Formula, Space group, System, Method, Work function φ [eV]
Ho5Tl4, P63/mcm, (11-22) surface, DFT-r2SCAN, 3.6
tetragonal MnCoGe4(114) surface, I4/m, -, DFT-r2SCAN, 4.4
cubic PaHfTc2(110) surface, Fm-3m, -, r2SCAN+rVV10, 4.0
LuRuB2, Pnma, (210) surface, DFT-PBEsol, 4.2
tetragonal PdPt4(231) surface, I4/m, -, DFT-r2SCAN, 5.4
monoclinic Fe4Co5Ge(201) surface, C2/m, -, DFT-r2SCAN, 4.3
hexagonal Mg4NiRh(10-11) surface, P6222, spin polarization neglected, r2SCAN+rVV10, 3.7
orthorhombic NaIrO3(011) surface, Cmcm, -, DFT-PBEsol, 5.3
orthorhombic Ca4Ni4Ge3(010) surface, Cmcm, spin polarization neglected, DFT-r2SCAN, 2.6
Hf3Ag4Ga4, Immm, (121) surface, DFT-r2SCAN, 4.4
cubic Sr4Bi3(100) surface, I-43d, -, DFT-r2SCAN, 2.8
cubic BaAuGa(210) surface, P213, -, DFT-r2SCAN, 3.1
orthorhombic ZrTaSi(210) surface, Pnma, -, DFT-r2SCAN, 4.3
rhombohedral Zr2Mn3Ir(01-15) surface, R-3m, -, DFT-r2SCAN, 4.0
monoclinic Sc4HfN5(31-2) surface, C2/m, -, DFT-r2SCAN, 2.3
orthorhombic Hf3Fe2Si3(010) surface, Cmcm, spin polarization neglected, DFT (LDA), 4.0
BaMgSn2, Pnma, (011) surface, DFT-r2SCAN, 3.1
Pd12AgBi3, P4/mmm, (114) surface, DFT-r2SCAN, 4.6
ZrSi2-type HfGe2(001) surface, -, -, r2SCAN+rVV10, 4.3
tetragonal NiPdGe(112) surface, P4/nmm, spin polarization neglected, DFT-r2SCAN, 4.7
Hf2Al, I4/mcm, (321) surface, DFT-PBEsol, 4.0
W5Mo4, I4/mmm, (301) surface, DFT-r2SCAN, 4.7
cubic Au2TiAl(331) surface, Fm-3m, -, DFT-r2SCAN, 4.5
hexagonal Hf5Ge3B(10-10) surface, P63/mcm, -, DFT-r2SCAN, 4.5
InMo3S3, P63/m, (10-10) surface, DFT-r2SCAN, 4.1
tetragonal ZrVGe(001) surface, P4/nmm, -, DFT-r2SCAN, 2.8
monoclinic Ag3Sn4Se8(100) surface, C2/m, -, DFT-r2SCAN, 4.9
cubic Ti3TlC(111) surface, Pm-3m, -, DFT-r2SCAN, 4.5
CaCu4As3, P4/mmm, (102) surface, DFT-r2SCAN, 4.5
rhombohedral Ta11NbN12(10-10) surface, R32, -, DFT-r2SCAN, 4.7
tetragonal Hf3Si2(111) surface, P4/mbm, -, DFT-r2SCAN, 4.2
monoclinic Hf8C2N3(001) surface, C2/m, -, DFT-r2SCAN, 3.9